Calculated properties

Cd₂STe₂Zn (space group Imm2) by r2SCAN -> cell length a 4.332 angstrom, lattice constant b 4.398 angstrom, c-axis lattice parameter 18.53 angstrom, crystallographic density Dx 5.432 g cm⁻³, mean NN distance 2.621 angstrom
Ba₂H₂Se (space group I4/mmm) by HSE06 -> cell length a 4.186 angstrom, c-axis lattice parameter 13.84 angstrom, crystallographic density Dx 4.871 g cm⁻³, mean NN distance 2.806 angstrom, average distance from Se to its 8 nearest neighbors 3.496 angstrom
Au3Cu (space group Pm-3m) by r2SCAN -> cell length a 4.011 angstrom, crystallographic density Dx 16.84 g cm⁻³, mean NN distance 2.836 angstrom; vs experiment: a = 3.985 Å (cP4)
Ba₃Nb₂O₉Sr (space group P3̄m1), +3% uniaxial strain along [11-20] by r2SCAN -> cell length a 5.980 angstrom, c-axis lattice parameter 7.526 angstrom, crystallographic density Dx 5.809 g cm⁻³, mean NN distance 2.171 angstrom, shortest Sr nearest-neighbour distance 2.374 angstrom, distance from Sr to its farthest first-shell neighbor 2.407 angstrom
AsGa₅P₃Sb (space group R3m) by r2SCAN -> cell length a 3.980 angstrom, c-axis lattice parameter 48.88 angstrom, crystallographic density Dx 4.742 g cm⁻³, mean NN distance 2.400 angstrom
BaIn2 (space group Imma) by r2SCAN -> cell length a 5.277 angstrom, lattice constant b 8.610 angstrom, c-axis lattice parameter 8.613 angstrom, crystallographic density Dx 6.229 g cm⁻³, mean NN distance 3.190 angstrom, shortest Ba nearest-neighbour distance 3.551 angstrom
AuCuHfZn (space group F4̄3m) by r2SCAN -> cell length a 6.350 angstrom, crystallographic density Dx 13.08 g cm⁻³, mean NN distance 2.750 angstrom
BeSe₂Zn (space group Pmn2₁) by r2SCAN -> cell length a 3.817 angstrom, lattice constant b 7.676 angstrom, c-axis lattice parameter 5.411 angstrom, crystallographic density Dx 4.867 g cm⁻³, mean NN distance 2.281 angstrom, average distance from Zn to its 4 nearest neighbors 2.433 angstrom